{"compound": "hydroxylated α-cristobalite SiO2(101) (single silanols, 4.9 OH/nm²)", "system": "N atom (in C4H13N2Zr; bonded to 2 C and Zr; one of 2 alike) of the adsorbed product of the step O-Zr(NMe2)3* → O-ZrH(NMe2)2* + MeN=CH2 (earlier: Zr(NMe2)4 binds at O-H and loses NMe2 as HNMe2), at a coverage of 0.61/nm²", "method": "r2SCAN+rVV10", "remark": "the product may have lower forms", "bond distance R(N–C) [angstrom]": 1.45, "bond distance R(N–Zr) [angstrom]": 2.03, "height along the surface normal, measured from the adsorbate-free slab's topmost heavy atom [angstrom]": 2.6}